SrGe₂Se₃ (P-3m1) was studied in PET-OMat-S (machine-learned potential), where its G_VRH equals 31.36 GPa, its modulus of elasticity (Hill average) equals 77.87 GPa, its elastic tensor component C11 equals 88.57 GPa, its elastic tensor component C12 equals 24.17 GPa, its elastic tensor component C13 equals 36.88 GPa and its elastic tensor component C33 equals 79.12 GPa.
Li3Mg2BiO6 (C2/m) was studied in MACE-MPA-0 (machine-learned potential), where its G_VRH equals 51.12 GPa, its modulus of elasticity (Hill average) equals 129.9 GPa, its Poisson's ratio (Voigt–Reuss–Hill average) equals 0.271, its polycrystalline longitudinal elastic wave velocity vl equals 5.742 km s⁻¹, its speed of sound (shear waves, polycrystal) equals 3.220 km s⁻¹ and its θD^el equals 487.1 K.
MgNbSb (P4/nmm) was studied in PET-OMAD-S (machine-learned potential) (remark: doubtful: the cell is unstable against strain in DFT), where its G_VRH equals 23.23 GPa, its modulus of elasticity (Hill average) equals 63.57 GPa, its elastic tensor component C11 equals 98.91 GPa, its elastic tensor component C12 equals 93.95 GPa, its elastic tensor component C13 equals 44.85 GPa and its elastic tensor component C33 equals 160.3 GPa.
Within DFT-PBEsol, InAlPSb (P222₁) is found to have a G_VRH of 29.37 GPa, a modulus of elasticity (Hill average) of 75.66 GPa, a Poisson's ratio (Voigt–Reuss–Hill average) of 0.288, a Vickers hardness (empirical model) of 4.434 GPa and a polycrystalline longitudinal elastic wave velocity vl of 4.662 km s⁻¹.
Ti3Cu (Pm-3n) was studied in DFT-PBEsol, where its G_VRH equals 59.62 GPa, its modulus of elasticity (Hill average) equals 155.6 GPa, its elastic tensor component C11 equals 236.9 GPa, its elastic tensor component C12 equals 80.53 GPa, its elastic tensor component C44 equals 49.68 GPa and its Poisson's ratio (Voigt–Reuss–Hill average) equals 0.304.
Within PET-OMAD-S (machine-learned potential), RhPdCuAl (F-43m) is found to have a G_VRH of 66.63 GPa, a modulus of elasticity (Hill average) of 177.9 GPa, an elastic tensor component C11 of 223.9 GPa, an elastic tensor component C12 of 157.6 GPa, an elastic tensor component C44 of 106.0 GPa and a Poisson's ratio (Voigt–Reuss–Hill average) of 0.335.
CdBiS₂I (C2/m) was studied in PET-OMat-S (machine-learned potential), where its G_VRH equals 12.99 GPa, its modulus of elasticity (Hill average) equals 33.18 GPa, its Poisson's ratio (Voigt–Reuss–Hill average) equals 0.278, its polycrystalline longitudinal elastic wave velocity vl equals 2.644 km s⁻¹, its speed of sound (shear waves, polycrystal) equals 1.467 km s⁻¹ and its θD^el equals 159.8 K.
Hf₂Ta₂Al₃ (P6/mmm) was studied in PET-OMat-S (machine-learned potential), where its G_VRH equals 88.95 GPa, its modulus of elasticity (Hill average) equals 220.3 GPa, its elastic tensor component C11 equals 277.1 GPa, its elastic tensor component C12 equals 88.64 GPa, its elastic tensor component C13 equals 73.91 GPa and its elastic tensor component C33 equals 240.7 GPa.
Within PET-OMat-S (machine-learned potential), ZrPtSi₂ (R-3m) is found to have a G_VRH of 52.40 GPa, a modulus of elasticity (Hill average) of 140.2 GPa, an elastic tensor component C11 of 257.7 GPa, an elastic tensor component C12 of 134.9 GPa, an elastic tensor component C13 of 97.97 GPa and an elastic tensor component C33 of 166.5 GPa.
Within PET-OMat-S (machine-learned potential), TaNb₃Sn₂ (Amm2) is found to have a G_VRH of 75.41 GPa, a modulus of elasticity (Hill average) of 194.0 GPa, a Poisson's ratio (Voigt–Reuss–Hill average) of 0.286, a polycrystalline longitudinal elastic wave velocity vl of 5.027 km s⁻¹, a speed of sound (shear waves, polycrystal) of 2.751 km s⁻¹ and a θD^el of 340.1 K.
Within SevenNet-0+D3(BJ) (machine-learned potential), ThCdNAs (R-3m) is found to have a G_VRH of 32.07 GPa, a modulus of elasticity (Hill average) of 86.26 GPa, an elastic tensor component C11 of 135.0 GPa, an elastic tensor component C12 of 78.68 GPa, an elastic tensor component C13 of 68.38 GPa and an elastic tensor component C33 of 133.6 GPa.
MgScCo₂Ni₂ (Imm2) was studied in PET-OMat-S (machine-learned potential), where its G_VRH equals 63.89 GPa, its modulus of elasticity (Hill average) equals 164.3 GPa, its highest zone-center phonon frequency of the computed cell equals 332.9 cm⁻¹, its E_mix (ref. MgScNi₄ and MgScCo₄, both F-43m) equals 15.01 meV/atom, its Poisson's ratio (Voigt–Reuss–Hill average) equals 0.286 and its polycrystalline longitudinal elastic wave velocity vl equals 5.816 km s⁻¹.
Within DFT-PBEsol, RbKPtC2 (P3m1) is found to have a G_VRH of 18.60 GPa, a modulus of elasticity (Hill average) of 48.64 GPa, an elastic tensor component C11 of 39.29 GPa, an elastic tensor component C12 of 18.98 GPa and an elastic tensor component C13 of 10.44 GPa.
Within MACE-MPA-0 (machine-learned potential), Zn₂OS (I-42d) is found to have a G_VRH of 33.20 GPa, a modulus of elasticity (Hill average) of 88.24 GPa, an elastic tensor component C11 of 111.6 GPa, an elastic tensor component C12 of 71.87 GPa, an elastic tensor component C13 of 74.18 GPa and an elastic tensor component C33 of 109.4 GPa.
Within MACE-MPA-0 (machine-learned potential), NaKO (R3m) is found to have a G_VRH of 16.05 GPa, a modulus of elasticity (Hill average) of 40.74 GPa, an elastic tensor component C11 of 59.73 GPa, an elastic tensor component C12 of 18.77 GPa, an elastic tensor component C13 of 19.38 GPa and an elastic tensor component C33 of 36.86 GPa.
Within PET-MAD-S 1.6 (machine-learned potential), Ba6SeSTe4 (C2/m) is found to have a G_VRH of 20.34 GPa, a modulus of elasticity (Hill average) of 50.81 GPa, a Poisson's ratio (Voigt–Reuss–Hill average) of 0.249, a polycrystalline longitudinal elastic wave velocity vl of 3.506 km s⁻¹, a speed of sound (shear waves, polycrystal) of 2.026 km s⁻¹ and a θD^el of 195.2 K.
LiLa₂CuO₂Se₂ (P-4m2) was studied in MACE-MPA-0 (machine-learned potential), where its G_VRH equals 35.14 GPa, its modulus of elasticity (Hill average) equals 90.21 GPa, its elastic tensor component C11 equals 146.2 GPa, its elastic tensor component C12 equals 40.95 GPa, its elastic tensor component C13 equals 47.13 GPa and its elastic tensor component C33 equals 82.29 GPa.
InAu₂AsS₄ (P1) was studied in DFT-PBEsol, where its G_VRH equals 8.35 GPa, its modulus of elasticity (Hill average) equals 21.53 GPa, its Poisson's ratio (Voigt–Reuss–Hill average) equals 0.289, its polycrystalline longitudinal elastic wave velocity vl equals 2.131 km s⁻¹, its speed of sound (shear waves, polycrystal) equals 1.160 km s⁻¹ and its θD^el equals 133.9 K.
Within PET-OMat-S+D3(BJ) (machine-learned potential), LiCaTeI (R3m) is found to have a G_VRH of 3.09 GPa, a modulus of elasticity (Hill average) of 8.74 GPa, an elastic tensor component C11 of 21.23 GPa, an elastic tensor component C12 of 14.07 GPa, an elastic tensor component C13 of 14.28 GPa and an elastic tensor component C33 of 29.69 GPa.
TaPt (Cmcm) was studied in PET-OMAD-S (machine-learned potential), where its G_VRH equals 57.85 GPa, its modulus of elasticity (Hill average) equals 160.8 GPa, its Poisson's ratio (Voigt–Reuss–Hill average) equals 0.390, its polycrystalline longitudinal elastic wave velocity vl equals 4.084 km s⁻¹, its speed of sound (shear waves, polycrystal) equals 1.734 km s⁻¹ and its θD^el equals 230.5 K.
YAl₂ScO₆ (P1) was studied in DFT-PBEsol, where its G_VRH equals 61.65 GPa, its modulus of elasticity (Hill average) equals 164.3 GPa, its Poisson's ratio (Voigt–Reuss–Hill average) equals 0.333, its polycrystalline longitudinal elastic wave velocity vl equals 7.606 km s⁻¹ and its speed of sound (shear waves, polycrystal) equals 3.808 km s⁻¹.
Within DFT-PBEsol, K₂H₆GeO₆ (R-3) is found to have a G_VRH of 15.97 GPa, a modulus of elasticity (Hill average) of 42.50 GPa, an elastic tensor component C11 of 62.22 GPa, an elastic tensor component C12 of 19.93 GPa and an elastic tensor component C13 of 39.76 GPa.
Within MACE-MPA-0 (machine-learned potential), CsMg₄P₃ (P4/mmm) is found to have a G_VRH of 21.26 GPa, a modulus of elasticity (Hill average) of 50.54 GPa, an elastic tensor component C11 of 79.40 GPa, an elastic tensor component C12 of 14.65 GPa, an elastic tensor component C13 of 9.67 GPa and an elastic tensor component C33 of 35.47 GPa.
Within PET-OMAD-S (machine-learned potential), MgTiIrIn (F-43m) is found to have a G_VRH of 34.59 GPa, a modulus of elasticity (Hill average) of 96.06 GPa, an elastic tensor component C11 of 159.6 GPa, an elastic tensor component C12 of 135.8 GPa, an elastic tensor component C44 of 68.16 GPa and a Poisson's ratio (Voigt–Reuss–Hill average) of 0.389.
Within EAM (force field), TaCu₂ (P6/mmm) is found to have a G_VRH of 52.61 GPa, a modulus of elasticity (Hill average) of 140.0 GPa, an elastic tensor component C11 of 205.2 GPa, an elastic tensor component C12 of 91.18 GPa, an elastic tensor component C13 of 87.53 GPa and an elastic tensor component C33 of 315.6 GPa.
IrNiSi4 (R-3m) was studied in PET-OMat-S (machine-learned potential), where its G_VRH equals 33.18 GPa, its modulus of elasticity (Hill average) equals 93.01 GPa, its elastic tensor component C11 equals 195.5 GPa, its elastic tensor component C12 equals 131.6 GPa, its elastic tensor component C13 equals 137.4 GPa and its elastic tensor component C33 equals 213.9 GPa.
4H-silicon carbide (P6₃mc) (at 7.5 GPa) was studied in DFT-PBEsol, where its G_VRH equals 191.3 GPa, its modulus of elasticity (Hill average) equals 457.7 GPa, its elastic tensor component C11 equals 535.4 GPa, its elastic tensor component C12 equals 141.7 GPa and its elastic tensor component C13 equals 79.08 GPa. Experiment gives SiC (4-layer polytype, P63mc) at ambient pressure a Young's modulus of 440 GPa (ceramic, mixed 4H/6H, powder with 0.22 wt% O, 3.19 g/cm3). Experiment gives SiC (hexagonal (4H, 6H), P63mc) at ambient pressure a C11 of 502 GPa (single crystal, one value given for both 4H and 6H), a C12 of 95 GPa (single crystal, one value given for both 4H and 6H) and a C13 of 56 GPa (single crystal, one value given for both 4H and 6H). Experiment gives SiC (phase not stated) at ambient pressure a shear modulus of 168.3 GPa (298 K, sample density 3.128 g/cm3).
Zn₄Hf₄Bi₃Sb (I4mm) was studied in PET-OMAD-S (machine-learned potential), where its G_VRH equals 36.72 GPa, its modulus of elasticity (Hill average) equals 95.16 GPa, its highest zone-center phonon frequency of the computed cell equals 172.8 cm⁻¹, its E_mix (ref. ZnHfBi and ZnHfSb, both P4/nmm) equals 3.008 meV/atom, its Poisson's ratio (Voigt–Reuss–Hill average) equals 0.296 and its polycrystalline longitudinal elastic wave velocity vl equals 3.376 km s⁻¹.
Within SevenNet-0 (machine-learned potential), CuGeF₆ (P-1) is found to have a G_VRH of 19.15 GPa, a modulus of elasticity (Hill average) of 45.98 GPa, a Poisson's ratio (Voigt–Reuss–Hill average) of 0.200, a polycrystalline longitudinal elastic wave velocity vl of 3.536 km s⁻¹, a speed of sound (shear waves, polycrystal) of 2.165 km s⁻¹ and a θD^el of 304.9 K.
Within PET-OMat-S (machine-learned potential), Cr2CuRuNi2Ga2 (C222) (remark: not the ground state) is found to have a G_VRH of 61.91 GPa, a modulus of elasticity (Hill average) of 162.8 GPa, a Poisson's ratio (Voigt–Reuss–Hill average) of 0.315, a polycrystalline longitudinal elastic wave velocity vl of 5.159 km s⁻¹, a speed of sound (shear waves, polycrystal) of 2.683 km s⁻¹ and a θD^el of 383.3 K.
Within PET-MAD-S 1.6 (machine-learned potential), V5Al (Cmmm) is found to have a G_VRH of 56.82 GPa, a modulus of elasticity (Hill average) of 151.6 GPa, a Poisson's ratio (Voigt–Reuss–Hill average) of 0.334, a polycrystalline longitudinal elastic wave velocity vl of 6.325 km s⁻¹, a speed of sound (shear waves, polycrystal) of 3.156 km s⁻¹ and a θD^el of 440.9 K.
Ba2ZnGe (Fm-3m) was studied in hybrid DFT (HSE06), where its G_VRH equals 20.67 GPa, its modulus of elasticity (Hill average) equals 49.58 GPa, its elastic tensor component C11 equals 51.01 GPa, its elastic tensor component C12 equals 15.70 GPa, its elastic tensor component C44 equals 22.97 GPa and its Poisson's ratio (Voigt–Reuss–Hill average) equals 0.199.